Calculated properties

strontium iridium platinum germanide Sr<sub>2</sub>Ir<sub>3</sub>PtGe<sub>4</sub> in P-4m2, #115 | DFT-r2SCAN | density of states at the Fermi level with spin-orbit coupling: 0.49 per eV per atom
Sc<sub>5</sub>As<sub>4</sub>Se in I4/m, #87 | DFT-r2SCAN | formation energy per atom: -1.69 eV per atom
Y-Cu-Ga-Al compound YCuGa<sub>2</sub>Al in I-4m2, #119 | DFT-r2SCAN | volume-normalized absorption cross section of a small nanosphere in water (400–700 nm): 14 μm²/μm³ | volume-normalized absorption cross section of a small nanosphere in water (700–1350 nm): 4.8 μm²/μm³
lanthanum yttrium magnesium carbide La<sub>2</sub>YMgC in P4/mmm, #123 | DFT-r2SCAN | Fermi-level DOS projected onto La 5d orbitals (per eV per La atom): 1.12 | Fermi-level DOS projected onto La 4f orbitals (per eV per La atom): 0.084 | Fermi-level DOS projected onto Y 4d orbitals (per eV per Y atom): 0.75 | Fermi-level DOS projected onto C 2p orbitals (per eV per C atom): 0.36